Computed values

| Formula | Space group | System | Theory | Result |
|---|---|---|---|---|
| Ge15P | C2/m, #12 | distant pair | GFN1-xTB (tight binding) | density of states within about 0.4 eV of the Fermi level 0.109 states/eV per atom; interaction energy of the pair (negative for attraction) -0.153 eV |
| (001)-oriented rock salt thorium mononitride surface | - | slab thickness = 12.8 Å | MACE-MPA-0 (machine-learned potential) | surface energy 1.0 J/m2 |